DFT results

The (110) surface of L10 FeNi (space group P4/mmm) (8.7 Å film) was studied in PBEsol, where its workfunction equals 4.72 eV.

Within EAM (force field), ordered Mo0.75W0.25 (space group Fm-3m) is found to have a V/N of 15.8 Å³/atom.